DFT results

At the r2SCAN meta-GGA level, a nitrogen-for-carbon substitution in U₂RuC₂ (I4/mmm) (1 in 10) shows a density of electronic states g(E) within roughly 0.4 eV on either side of the Fermi level of 0.964 states/eV per atom, a spin polarization around the Fermi energy of 64.00 %, a net magnetic moment of the simulation cell (spin only) of 9.924 μ_B and a maximum local spin moment of 1.065 μ_B.

According to r2SCAN meta-GGA, Al substituting for Co in Ta4RhCo (P4/mcc) (1 in 4) has a density of electronic states g(E) within roughly 0.4 eV on either side of the Fermi level of 0.822 states/eV per atom.

According to DFT (PBEsol), a germanium-for-arsenic substitution in CuAsSe (Pnma) (1 in 8) has a density of electronic states g(E) within roughly 0.4 eV on either side of the Fermi level of 0.198 states/eV per atom.

According to BEEF-vdW, a neutral Pt vacancy (site 2 of 3) in Pt5AgZn6 (Cmmm) (36-atom cell) has a density of electronic states g(E) within roughly 0.4 eV on either side of the Fermi level of 0.243 states/eV per atom.

According to TM, beta1-Cu₃Al (Fm3̄m) has a density of electronic states g(E) within roughly 0.4 eV on either side of the Fermi level of 0.277 states/eV per atom.

At the r2SCAN meta-GGA level, Cs₂ZnF₅ (P4/mmm) (remark: doubtful: the average over energy may be far from the value at the Fermi level itself, and can even change the other way) shows a density of electronic states g(E) within roughly 0.4 eV on either side of the Fermi level of 0.509 states/eV per atom.

According to r²SCAN+rVV10, a hafnium-for-tantalum substitution (site 2 of 2) in Ta₃Mo₈ (C2/m) (1 in 9) has a density of electronic states g(E) within roughly 0.4 eV on either side of the Fermi level of 0.476 states/eV per atom.

According to HSE06 hybrid DFT, a manganese-for-titanium substitution (6-fold site) in Ti₃AlN₂ (P6₃/mmc) (1 in 24) has a density of electronic states g(E) within roughly 0.4 eV on either side of the Fermi level of 0.321 states/eV per atom, a spin polarization around the Fermi energy of -5.53 %, a net magnetic moment of the simulation cell (spin only) of 3.503 μ_B and a maximum local spin moment of 4.008 μ_B.